Computed values

Formula, Symmetry, System, Theory, Remark, Result
Ba2TlPCl2, #187, +4.5% biaxial strain parallel to (0001), GW (G₀W₀@PBE), -, theoretical lowest direct band-gap energy E_dir 1.175 eV
Ta8Ru3Zn, #123, 8 GPa, PET-OMat-S (machine-learned potential), -, cell volume per atom 16.2 Å³/atom
Ti3NbCN3, #38, -, PET-OMat-S (machine-learned potential), -, enthalpy of formation -1.39 eV/atom
C12H16CdN2S8, #12, +1.6% biaxial strain parallel to (010), r2SCAN+rVV10, -, cell volume per atom 13.7 Å³/atom
GaAl3P2Sb2, Amm2, -3% uniaxial strain along [001], HSE06, -, cell volume per atom 24.3 Å³/atom
SrCoNiP2, #22, F222-ordered, SCAN+rVV10, doubtful: it includes the strain energy of another functional's geometry, total energy with respect to the I-4m2-ordered phase 2.193 meV atom⁻¹
Hf4Zr4CN, C2/m, -, optPBE-vdW, doubtful: it includes the strain energy of another functional's geometry, enthalpy of formation -0.59 eV/atom
HfPtS3Te, #156, -, TPSS, doubtful: the gap is so narrow that the bands may be inverted, orientationally averaged effective hole mass (harmonic average) 1.667 mₑ
Fe2Co2Pd4As3P, Fmm2, +2.4% shear strain between [010] and [001], PBEsol, -, D(E) averaged from about 0.4 eV below to about 0.4 eV above EF 0.843 states/eV per atom; total energy per atom referenced to zero strain 0.687 meV atom⁻¹; shear stress σs 0.721 GPa
V2MoTe6, #12, -0.75% uniaxial strain parallel to [100], rVV10, doubtful, D(E) averaged from about 0.2 eV below to about 0.2 eV above EF 0.452 states/eV per atom
C14 Laves phase TiCr2, -, 6 GPa, HSE06, -, theoretical electronic band gap 0.00 eV
NiPt2AgAl4, #47, -, PBEsol, -, density 9.826 g/cm³; average nearest-neighbor distance ⟨dNN⟩ 2.597 Å; length of lattice vector a 3.034 Å; cell length b 5.936 Å; lattice constant c 6.236 Å; mean Ni-site bond distance (CN = 8) 2.560 Å